Simulation summary

Compound & Symmetry & Method & Volume [Å³ per atom] \\
\hline
monoclinic Ca$_{5}$P$_{8}$ & C2/m & DFT (r2SCAN) & 22.5 \\
tetragonal ZrTa$_{2}$Al$_{4}$ & I4/mmm & DFT (r2SCAN) & 17.4 \\